| crystal | space group | theory | result |
|---|---|---|---|
| MgPd$_2$Pt | Fm$\bar{3}$m, #225 | r2SCAN meta-GGA | plasma frequency 2.38 eV; rms electron group velocity at E$_F$ 2.96 ×10⁵ m/s; ρλ 29.0 ×10⁻¹⁶ Ω m² |
| NbS3 | P21/m | r²SCAN+rVV10 | plasma frequency 4.81 eV; rms electron group velocity at E$_F$ 7.46 ×10⁵ m/s; ρλ 18.7 ×10⁻¹⁶ Ω m²; minimum plasma frequency 1.59 eV; max. plasma freq. 7.41 eV; electrical resistivity times electron mean free path (ρ·λ) for transport along the best axis 10.2 ×10⁻¹⁶ Ω m² |